- NpS2Br2 (space group C2/m, #12): r²SCAN+rVV10 first-neighbor distance r(S–S) 2.05 Å, distance between the nearest neptunium and sulfur atoms 2.76 Å, distance between the nearest neptunium and bromine atoms 2.86 Å
- Mg2MnPuO6 (space group R3, #146): r²SCAN+U distance between the nearest manganese and oxygen atoms 1.94 Å, distance between the nearest magnesium and oxygen atoms 2.02 Å, distance between the nearest plutonium and oxygen atoms 2.16 Å
- CeHO (space group P4/nmm, #129): DFT-r2SCAN distance between the nearest cerium and oxygen atoms 2.37 Å, distance between the nearest cerium and hydrogen atoms 2.46 Å
- C6H7N3O (space group C2/c, #15): r²SCAN+rVV10 distance between the nearest hydrogen and oxygen atoms 1.00 Å, distance between the nearest hydrogen and nitrogen atoms 1.01 Å, distance between the nearest carbon and hydrogen atoms 1.08 Å, distance between the nearest carbon and nitrogen atoms 1.30 Å
- EuCu2Si2 (space group I4/mmm, #139): DFT-r2SCAN distance between the nearest copper and silicon atoms 2.40 Å, first-neighbor distance r(Si–Si) 2.40 Å, distance between the nearest europium and silicon atoms 3.13 Å
- TlHCO2 (space group Pnna): DFT-r2SCAN distance between the nearest hydrogen and carbon atoms 1.11 Å, distance between the nearest carbon and oxygen atoms 1.26 Å, distance between the nearest thallium and oxygen atoms 2.59 Å
- Ti3MoRu (space group Cmcm, #63): DFT-r2SCAN distance between the nearest titanium and molybdenum atoms 2.61 Å, distance between the nearest titanium and ruthenium atoms 2.63 Å
- RbTiO(AsO4) (space group Pna21): DFT-r2SCAN distance between the nearest arsenic and oxygen atoms 1.67 Å, distance between the nearest titanium and oxygen atoms 1.76 Å, distance between the nearest rubidium and oxygen atoms 2.77 Å
- VPd2Pt9 (space group P4/mmm, #123): DFT-r2SCAN first-neighbor distance r(Pt–Pt) 2.72 Å, distance between the nearest vanadium and platinum atoms 2.72 Å, distance between the nearest palladium and platinum atoms 2.76 Å
- Rb3Ca2PaTe6 (space group C2/m): r²SCAN+rVV10 distance between the nearest protactinium and tellurium atoms 3.02 Å, distance between the nearest calcium and tellurium atoms 3.19 Å, distance between the nearest rubidium and tellurium atoms 3.59 Å
- VMoCr14 (space group Cmmm, #65): DFT-r2SCAN first-neighbor distance r(Cr–Cr) 2.55 Å, distance between the nearest molybdenum and chromium atoms 2.58 Å, distance between the nearest vanadium and chromium atoms 2.58 Å
- BaPbBr4 (space group P4/mmm): r²SCAN+rVV10 distance between the nearest lead and bromine atoms 3.20 Å, distance between the nearest barium and bromine atoms 3.29 Å
- Y4SbSe2 (space group Cmcm, #63): r²SCAN+rVV10 distance between the nearest yttrium and selenium atoms 2.76 Å, distance between the nearest yttrium and antimony atoms 3.04 Å
- CaZn10In (space group Pmmm): DFT-r2SCAN first-neighbor distance r(Zn–Zn) 2.53 Å, distance between the nearest zinc and indium atoms 2.89 Å, distance between the nearest calcium and zinc atoms 3.12 Å
- FeBi2 (space group I4/mcm, #140): DFT-r2SCAN first-neighbor distance r(Fe–Fe) 2.78 Å, distance between the nearest iron and bismuth atoms 3.02 Å
- Po (space group R-3m, #166): r²SCAN+rVV10 first-neighbor distance r(Po–Po) 3.32 Å